{"compound": "cubic In2O3", "system": "indium–oxygen divacancy (V(In)–V(O)), charge 0, spin 1/2, on the In site with 6 O at a mean 2.19 Å, about C1 symmetry, nucleus: O with 3 In at 2.11 to 2.13 Å, 2.99 Å from the atom with the most spin", "method": "hybrid DFT (HSE06)", "remark": "this charge is never the stable one", "smallest-magnitude principal value of the ¹⁷O hyperfine tensor [MHz]": -0.11, "¹⁷O principal hyperfine coupling constant (middle by magnitude) [MHz]": -0.53, "¹⁷O HFC principal value Aii (greatest in magnitude) [MHz]": -14.4, "core-polarisation term of the isotropic ¹⁷O HFCC [MHz]": 3.68}
{"compound": "antimony cluster (n = 3) on a bare AlN(10-10) substrate", "system": "unreacted with the surface", "method": "rev-vdW-DF2", "remark": "the same calculation in r2SCAN+rVV10 missed its lab check", "energy of the heaped or upright form less the flat-lying form [eV]": 1.32}
{"compound": "pristine NiAl(110)", "system": "surface Al atom (bonded to 6 Ni and 2 Al, and to N of the adsorbate; 0.2 Å above the adsorbate-free surface's top heavy atom) beside intact adsorbed MeNH2, coverage 1.08 per nm²", "method": "r2SCAN ΔSCF on r2SCAN+rVV10 geometries", "remark": "its lab check passed, but had no case like this; its calibration, in a metal, may not carry over", "EB(Al 2p3/2) (EF = 0, calibrated to one experimental line) [eV]": 72.74}
{"compound": "the reaction Si(CH3)(N(C(CH3)(NCH3))(CH3))* → SiN(C(CH3)(NCH3))(CH3)* + CH3* on Ir(111)", "method": "RPBE//rev-vdW-DF2", "activation energy (Ea) relative to the adsorbed reactant state [eV]": 1.56}
{"compound": "gaseous PCl3⁺", "system": "doublet, cation of: phosphorus trichloride", "method": "ωB97X-D3(BJ)", "center-to-ligand P-Cl separation [Å]": 1.942, "∠Cl–P–Cl [degrees]": 111}
{"compound": "the reaction cyclo[C(CHCH)CHCHCHCH]* + O* → cyclo[C(CHC)CHCHCHCH]* + OH* on Co(0001)", "method": "RPBE//rev-vdW-DF2", "remark": "close to its periodic image, so may depend on the cell's size", "activation energy relative to the separately adsorbed reactants [eV]": 1.35}
{"compound": "cyclo[CH2CH2CH2CH2CH2] adsorbed on Ru(0001)", "method": "r2SCAN+rVV10//rev-vdW-DF2", "remark": "the same calculation in rev-vdW-DF2 missed its lab check on binding energies", "harmonic Gibbs free energy of adsorption at 10 Pa and 200 °C [eV]": 0.35, "harmonic Gibbs free energy of adsorption at 10 Pa and 300 °C [eV]": 0.60, "harmonic Gibbs free energy of adsorption at 10 Pa and 400 °C [eV]": 0.84}
{"compound": "the 180° domain wall on (31-40) in wurtzite ZnS", "system": "an IDB* with a kink every 3½ cells, whose step moves those kinks, at +2% biaxial strain across the polar axis", "method": "HSE06 on r2SCAN+rVV10 geometries", "remark": "not checked against measurements", "γDW [mJ/m²]": 129.1, "ΔE‡ for a one-step displacement of the whole domain wall, per wall area [mJ/m²]": 54.5}
{"compound": "RuAl", "space_group": "#221", "system": "in hydrostatic tension", "method": "DFT (PBEsol)", "hydrostatic tensile stress at a mean linear strain of 0.8% [GPa]": 4.98, "hydrostatic tensile stress at a mean linear strain of 2% [GPa]": 11.4, "hydrostatic tensile stress at a mean linear strain of 4% [GPa]": 19.9, "hydrostatic tensile stress at a mean linear strain of 6% [GPa]": 26.0, "hydrostatic tensile stress at a mean linear strain of 8% [GPa]": 30.3, "hydrostatic tensile stress at a mean linear strain of 10% [GPa]": 33.1}
{"compound": "the gas-phase reaction AsH2(tBu) → AsH + isobutane", "method": "ωB97M-V//PBE0-D3(BJ)", "remark": "not checked against measurements", "reaction enthalpy change, ΔH_rxn (298 K) [kJ/mol]": 123.2, "G(products) − G(reactants) at 298 K and 1 bar [kJ/mol]": 80, "G(products) − G(reactants) at 500 K and 1 bar [kJ/mol]": 50, "G(products) − G(reactants) at 700 K and 1 bar [kJ/mol]": 22}
{"compound": "hexagonal wurtzite AlN with a cation-site Be fraction of 2.08% and an anion-site O fraction of 2.08%", "system": "stress-free, one quasi-random Al47BeN47O cell", "method": "hybrid DFT (HSE06)", "remark": "the same calculation in r2SCAN+rVV10 missed its lab check", "high-frequency dielectric constant perpendicular to the c axis": 4.10, "electronic dielectric constant along [0001]": 4.28}
{"compound": "H_i near the interfaces of the HfO2/SiO2/Si(001) stack", "system": "0.2 Å into the amorphous SiO2 from interface 1, the upper (001) face of Si against SiO2, bonded to 2 Si at charge +1, bonded to 1 Si at charge -1", "method": "HISS", "remark": "one site in one model; a metastable level in HSE06; the same calculation in HSE06 missed its lab check", "ε(0/-1) − E_VBM, Si [eV]": 0.99}
{"compound": "CoSi2(001)/Pca2_1-Hf0.5Zr0.5O2(001)/CoSi2(001) junction in short circuit with Co termination of both electrodes", "system": "8 cation planes thick, ordered alloy, fluorite-type CoSi2 strained to fit the film, abrupt single-domain model, polarization counted from cubic fluorite, polarized from bottom to top, with one O vacancy in the outermost layer at the top interface, one per 53 Å², neutral cell, planes counted from the interface that the polarization points away from", "method": "r2SCAN+rVV10", "remark": "not checked against measurements; the electrode is strained by up to 5.1%", "DOS at the Fermi level in cation layer 1 [per eV per cation]": 0.048, "DOS at the Fermi level in cation layer 2 [per eV per cation]": 0.0032, "DOS at the Fermi level in cation layer 3 [per eV per cation]": 0.00028, "DOS at the Fermi level in cation layer 4 [per eV per cation]": 2.7e-05, "DOS at the Fermi level in cation layer 5 [per eV per cation]": 7.6e-05, "DOS at the Fermi level in cation layer 6 [per eV per cation]": 0.00088}
{"compound": "isolated neutral Ti–Se atom pair", "system": "lowest electronic state found, relative to the separate atoms", "method": "scalar-relativistic CCSD(T)", "remark": "not checked against measurements", "interatomic potential at 0.25 Å [eV]": 8070.3, "interatomic potential at 0.3 Å [eV]": 5256.8, "interatomic potential at 0.35 Å [eV]": 3630.3, "interatomic potential at 0.4 Å [eV]": 2564.9, "interatomic potential at 0.45 Å [eV]": 1787.9, "interatomic potential at 0.5 Å [eV]": 1280.2}
{"compound": "trimethylchlorosilane adsorbed on clean In0.5Ga0.5As(110)", "system": "coverage 0.69 per nm², intact", "method": "ωB97M-V//r2SCAN+rVV10", "remark": "the same calculation in r2SCAN+rVV10 missed its lab check; the alloy is an ordered stand-in", "adsorption energy, negative when adsorption is favourable [eV]": -0.77}
{"compound": "AlMeCl2 adsorbed on α-quartz SiO2(0001) with 9.7 geminal silanols per nm²", "system": "coverage 0.70 per nm², intact", "method": "ωB97M-V//r2SCAN+rVV10", "remark": "the same calculation in r2SCAN+rVV10 missed its lab check; counts from the monomer, though the vapour can be largely dimers", "adsorption energy, negative when adsorption is favourable [eV]": -1.49}
{"compound": "isolated neutral Cl–Hg atom pair", "system": "lowest electronic state found, positive if the Hg end is positive", "method": "scalar-relativistic r2SCAN", "net electric dipole at a pair distance of 0.7 Å [D]": -1.22, "net electric dipole at a pair distance of 0.8 Å [D]": 0.08, "net electric dipole at a pair distance of 0.9 Å [D]": 0.40, "net electric dipole at a pair distance of 1 Å [D]": 0.29, "net electric dipole at a pair distance of 1.1 Å [D]": 0.10, "net electric dipole at a pair distance of 1.2 Å [D]": -0.09}
{"compound": "decomposition of adsorbed HCOOH to adsorbed HCO and adsorbed OH on the W(110) surface", "method": "harmonic transition-state theory on RPBE//rev-vdW-DF2", "log10 of the forward rate constant in s⁻¹ at 200 °C": 11.5, "log10 of the forward rate constant in s⁻¹ at 300 °C": 11.9, "log10 of the forward rate constant in s⁻¹ at 400 °C": 12.1, "log10 of the reverse rate constant in s⁻¹ at 300 °C, per site at unit coverages": -1.2, "log10 of the reactive sticking probability at 300 °C": -0.1}
{"compound": "B substituting for one Co atom at a depth of 0.9 Å in Co/Si-terminated CoSi(100)", "system": "B relaxes off the site", "method": "rev-vdW-DF2", "height of B relative to the top atomic plane of the clean surface [Å]": 0.31, "distance of B from the ideal lattice position [Å]": 1.40, "shortest B–Co distance [Å]": 1.94, "shortest B–Si distance [Å]": 2.09, "net Bader charge of B [e]": -0.64, "greatest distance moved by a host atom [Å]": 0.23}
{"compound": "vacuum-separated ZrO2 (211) slab containing 5 cation planes and constructed from the antipolar orthorhombic structure (space group Pbca)", "system": "indexed on a 10.1 × 5.3 × 5.1 Å cell, with 8 H2O taken up on each face per 91 Å² cell", "method": "r2SCAN+rVV10", "remark": "not checked against measurements", "interlayer spacing between cation layers 1 and 2 (numbered from the surface, averaged over both faces) [Å]": 2.952, "interlayer spacing between cation layers 2 and 3 (numbered from the surface, averaged over both faces) [Å]": 2.962}
{"compound": "amorphous In-Ga-Zn oxide (In:Ga:Zn = 1:3:2)", "system": "Zn atom (bonded to 4 O; 2.88 Å from the defect) at interstitial H (charge -1; as H on metal; nearest metals Ga at 1.6 Å, Ga at 2.5 Å, Zn at 2.8 Å, Zn at 2.9 Å and Zn at 3.4 Å)", "method": "HSE06 on r2SCAN geometries", "remark": "such values missed their lab check; a learned potential made the glass; usually not the lowest form at this charge; includes a lasting rearrangement of the glass", "⁶⁷Zn NQCC (C_Q) [MHz]": 27.8}
{"compound": "first activated complex formed as HF splits the molybdenum–oxygen bond of MoO2(OH)-OMoO2OH (a cluster mimicking MoO3) in aqueous solution", "system": "3 further explicit waters, etchant at 1 mol/L, a path on which the metal first binds the new group; at this point: Mo-F forms and H transfer", "method": "ωB97M-V/SMD//B3LYP-D4", "Mo(central)–O(leaving) Wiberg index": 0.77, "IAO charge on the central Mo atom [e]": 1.93, "intrinsic atomic orbital (IAO) charge of the departing oxygen [e]": -0.82, "forming-bond Mo–F Wiberg index": 0.17}
{"compound": "antipolar orthorhombic (Pbca) Hf0.5Zr0.5O2 doped with 6.25 cat.% Si", "system": "clamped to the polar phase's (001) plane at +2% biaxial strain, in its own lowest orientation, one quasi-random Hf15Zr15Si2O64 cell", "method": "DFT (PBEsol)", "remark": "not checked against measurements", "smallest of the three pseudocubic lattice parameters [Å]": 4.910, "intermediate pseudocubic lattice parameter [Å]": 5.118, "longest pseudocubic axis [Å]": 5.388}
{"compound": "beta-Si3N4", "space_group": "#176", "system": "interstitial silver, in its lowest form at each charge", "method": "DD-r2SCAN", "remark": "not checked against measurements", "relaxation volume in charge state 0 [Å^3]": 5.0}